1. monoclinic Ba2N2Br (C2/c), -2.4% [100] uniaxial strain, lateral dimensions fixed: r²SCAN average nearest-neighbor distance 2.201 Å, shortest Br–X distance (X in the first shell) 3.362 Å, longest Br–neighbour distance in the first coordination sphere 3.403 Å
2. rhombohedral Ga3AlN2As2 (R3m), in the Ga3AlN2P2 lattice: r²SCAN average nearest-neighbor distance 2.037 Å, average of the 4 shortest interatomic distances from the As site 2.310 Å
3. hexagonal rubidium silver scandium sulfide (RbAgSc2S4) (P-6m2), in the RbKSc2S4 lattice: r²SCAN average nearest-neighbor distance 2.777 Å, average of the 6 shortest interatomic distances from the Ag site 2.944 Å
4. rhombohedral yttrium niobium phosphide (YNbP2) (R-3m), in the YHfP2 lattice: r²SCAN average nearest-neighbor distance 2.672 Å, average of the 6 shortest interatomic distances from the Nb site 2.623 Å